First-principles data

* Cd4 Hg1 Te5 (R3m), (0001)-plane biaxial strain: -0.8%: PET-OMat-S (machine-learned potential) energy relative to the unstrained cell 0.890 meV/atom, mean in-plane stress, positive in tension -0.508 GPa
* wurtzite AlN (P63mc), +2% biaxial strain in the (0001) plane: SevenNet-0 (machine-learned potential) energy relative to the unstrained cell 10.50 meV/atom, mean in-plane stress, positive in tension 7.676 GPa
* Al1 Cu1 Ru1 (F-43m), (111) in-plane biaxial strain of +3%, no out-of-plane cell relaxation: vdW-DF2 energy relative to the unstrained cell 20.65 meV/atom, mean in-plane stress, positive in tension 6.289 GPa
* Zn2SSe (P3m1), +1.5% biaxial strain in the (0001) plane, other dimensions held: LDA energy relative to the unstrained cell 4.567 meV/atom, mean in-plane stress, positive in tension 2.566 GPa
* Li2Mn2CoO8 (C2/m), -2% biaxial strain in the (001) plane: MACE-MPA-0 (machine-learned potential) energy relative to the unstrained cell 6.354 meV/atom, mean in-plane stress, positive in tension -4.970 GPa
* Ca1 Cu5 (P6/mmm), (0001) in-plane biaxial strain of +1.5%, no out-of-plane cell relaxation: PBEsol (remark: doubtful) energy relative to the unstrained cell 3.629 meV/atom
* Ge1 Si1 (R-3m), +1% [11-20] uniaxial strain: PBEsol energy relative to the unstrained cell 0.920 meV/atom, uniaxial stress, positive in tension 1.390 GPa
* Bi2 O2 Se1 (I4/mmm), under +4.5% shear between [100] and [001]: PBE energy relative to the unstrained cell 1.308 meV/atom, shear stress 0.513 GPa
* Nb1 O5 Ta1 (Pmn2₁), uniaxial [001] strain of +3%, laterally clamped: r2SCAN energy relative to the unstrained cell 12.10 meV/atom, uniaxial stress, positive in tension 9.453 GPa
* Mo1 S1 Se1 (P-6m2), (0001)-plane biaxial strain: +2%: LDA energy relative to the unstrained cell 10.97 meV/atom, mean in-plane stress, positive in tension 4.973 GPa
* orthorhombic YBa₂Cu₃O₇, under +2.25% shear between [010] and [100]: PET-OMat-S (machine-learned potential) energy relative to the unstrained cell 1.822 meV/atom, shear stress 1.885 GPa
* Co1 Fe14 Ni1 (Cmmm), (001) in-plane biaxial strain of +2%, no out-of-plane cell relaxation: EAM (force field) energy relative to the unstrained cell 11.17 meV/atom, mean in-plane stress, positive in tension 7.286 GPa
* Ge2 Si1 Sn1 (P-4m2), -3% [100] uniaxial strain: PBE+D3(BJ) energy relative to the unstrained cell 7.552 meV/atom, uniaxial stress, positive in tension -3.087 GPa
* Al1 As2 Ga1 (P3m1), (0001)-plane biaxial strain: +1.5%: PET-OMat-S (machine-learned potential) energy relative to the unstrained cell 4.771 meV/atom, mean in-plane stress, positive in tension 2.121 GPa
* Al1 As4 Ga3 (Cm), (001)-plane biaxial strain: -0.5%: MACE-MPA-0 (machine-learned potential) energy relative to the unstrained cell 0.413 meV/atom, mean in-plane stress, positive in tension -0.565 GPa
* Cd3Mg4O7 (Imm2), -1% uniaxial strain along [010]: PET-OMat-S (machine-learned potential) energy relative to the unstrained cell 0.436 meV/atom, uniaxial stress, positive in tension -0.987 GPa